Calculated properties

Crystal & Space group & Case & Functional & Theoretical energy gap [eV] \\
\hline
Zn3SeTe2 & P3m1 & - & sX-LDA & 1.39 \\
BeZnTe$_{2}$ & P3m1, #156 & -2.25% biaxial strain in the (0001) plane & vdW-DF3-opt1 & 1.44 \\